InTaO2S2 (Cmmm), (100) surface, 10.1 Å film; PBE; surface energy 0.92 J/m²
FeB-type HfSi(100) slab, 17.1 Å thick; rVV10 (remark: doubtful: it includes the strain energy of another functional's geometry); surface energy 2.63 J/m²